Calculated properties

r²SCAN+rVV10//rev-vdW-DF2 gives the reaction Ru(C2H5)Cp(CO)2(g) + 5/2 HCHO(g) → Ru(s) + 7/2 C2H2(g) + 9/2 CO(g) + 4 H2(g) (remark: this method missed its lab check, putting depositions too far uphill) an electronic reaction energy of 11.94 eV, a reaction free energy with each gas at 1 bar (200 °C) of 4.98 eV, a reaction free energy with each gas at 1 bar (300 °C) of 3.77 eV and a reaction free energy with each gas at 1 bar (400 °C) of 2.55 eV.

RPBE//rev-vdW-DF2 gives the reaction 2 Co(s) + B2H6(g) → 2 CoB(s) + 3 H2(g) (remark: not checked against measurements) an electronic reaction energy of -1.19 eV, a reaction free energy with each gas at 1 bar (200 °C) of -2.50 eV, a reaction free energy with each gas at 1 bar (300 °C) of -2.70 eV and a reaction free energy with each gas at 1 bar (400 °C) of -2.91 eV.

r²SCAN+rVV10//rev-vdW-DF2 predicts that the reaction of MoCl₅(g) with 5/3 Al(CH₃)₃(g) to give Mo(s), 5/3 AlCl₃(g) and 5/2 C₂H₆(g) (remark: this method missed its lab check, putting depositions too far uphill) has an electronic reaction energy of -6.06 eV, a reaction free energy with each gas at 1 bar (200 °C) of -6.26 eV, a reaction free energy with each gas at 1 bar (300 °C) of -6.34 eV and a reaction free energy with each gas at 1 bar (400 °C) of -6.40 eV.

rev-vdW-DF2 predicts that the reaction Ni(CH2CHCH2)Cp(g) + 2 SiH4(g) → NiSi2(s) + CpH(g) + 3/2 C2H2(g) + 9/2 H2(g) (remark: this method missed its lab check, putting depositions too far uphill) has an electronic reaction energy of 1.51 eV, a reaction free energy with each gas at 1 bar (200 °C) of -1.20 eV, a reaction free energy with each gas at 1 bar (300 °C) of -1.69 eV and a reaction free energy with each gas at 1 bar (400 °C) of -2.20 eV.